| crystal | space group | case | functional | ML-potential diffusion barrier for interstitial Cu [eV] |
|---|---|---|---|---|
| SrBe3O4 | P-62c | ion: Cu, by: interstitial | the learned potential PET-MAD (on structures that it relaxed and DFT didn't) | 1.56 |